Compound & Space group & Method & Remark & Formation energy from the elements [eV atom⁻¹] \\
\hline
In2GaP2Bi & Cm & DFT (PBEsol) & - & -0.1 \\
C1 La2 Ni1 Zn1 & P4/mmm & r2SCAN meta-GGA & - & -0.3 \\
N4 Ta3 W1 & P$\bar{6}$m2 & RPA@r2SCAN & - & -1.0 \\
Ba2 Bi1 Rb2 Sb1 & P$\bar{4}$m2 & HSE06 hybrid DFT & - & -0.8 \\
Al1 Na1 S2 & C2 & r2SCAN meta-GGA & - & -1.4 \\
Mg3 Se2 Te1 & I$\bar{4}$m2 & SCAN & - & -1.3 \\
Si4 V1 W1 & P4/nmm & PET-OMat-S (machine-learned potential) & - & -0.4 \\
Al2 Ni1 Ta1 & P4/mmm & HSE06 hybrid DFT & - & -0.5 \\
Ag1 Ga1 Mn2 Se4 & I$\bar{4}$2m & AM05 & not the ground state; doubtful: it includes the strain energy of another functional's geometry & -0.3 \\
Al5 Co1 Ti1 & P4/mmm & PET-OMat-S (machine-learned potential) & - & -0.4 \\
CuAu-ordered InGaP2 & P-4m2 & r2SCAN meta-GGA & - & -0.4 \\
As1 Be4 P3 Ra2 & Amm2 & DFT (PBEsol) & - & -0.7 \\
Cu3Au-type Pt$_3$In & - & DFT-LDA & - & -0.4 \\
ZnCdHg2SeTe3 & Pmm2 & DFT (PBEsol) & - & -0.3 \\
TiAuIn2 & P4/mmm & DFT-LDA & - & -0.3 \\
Ta3Mo2 & I4/mmm & DFT-LDA & doubtful: it includes the strain energy of another functional's geometry & -0.2 \\
Ca2GaSi3 & Pmm2 & r2SCAN meta-GGA & - & -0.4 \\
Mo1 Si2 W5 & P$\bar{4}$m2 & HSE06 hybrid DFT & doubtful: it includes the strain energy of another functional's geometry & -0.1 \\
Ir1 Ta1 V2 & P4$_2$/mmc & r2SCAN meta-GGA & - & -0.5 \\
Mg5 S4 Te1 & R3m & MACE-MPA-0 (machine-learned potential) & - & -1.3 \\
Al1 In1 Se3 & R32 & r2SCAN meta-GGA & - & -0.8 \\
Cu3 Sn4 & C2/m & r2SCAN meta-GGA & - & 0.1 \\
MgCd5Te6 & R3 & WC & doubtful: it includes the strain energy of another functional's geometry & -0.4 \\
Mg2 Se1 Te1 & P4/mmm & PET-MAD-S 1.6 (machine-learned potential) & - & -1.2 \\
C$_2$H$_3$HgClN & P2$_1$/m & rVV10 & - & 0.0 \\
Rh4NiAu & P4/mmm & r2SCAN-L & - & 0.1 \\
Mg5 S2 Se2 Te1 & R3m & r2SCAN+D3(BJ) & - & -1.4 \\
Nb1 Rb1 Te2 & P$\bar{6}$m2 & DFT (PBEsol) & - & -0.6 \\
β-TaNO & P21/c & HSE06 hybrid DFT & doubtful: it includes the strain energy of another functional's geometry & -2.1 \\
Ba2 Pt2 Zn1 & Immm & r2SCAN meta-GGA & - & -0.7 \\
Ru3 Ta2 W1 & Amm2 & vdW-DF3-opt2 & doubtful: it includes the strain energy of another functional's geometry & -0.1 \\
Al1 Cu1 Mn1 & P4/nmm & SevenNet-0 (machine-learned potential) & - & -0.2 \\